DFT results

## monoclinic HfO2 [P21/c], Ba on Hf's site next to Sc on Hf's site
HSE06 results
remark: the host may rearrange around Ba_Hf–Sc_Hf(0)
spin magnetic moment in the 0 charge state: 1 μB

## alpha-quartz SiO2 [P3221], N on O's site next to interstitial F
HSE06 results
remark: N_O–F_i can rearrange into a lower defect
spin magnetic moment in the +1 charge state: 1 μB
spin magnetic moment in the 0 charge state: 0 μB
spin magnetic moment in the -1 charge state: 1 μB
spin magnetic moment in the -2 charge state: 0 μB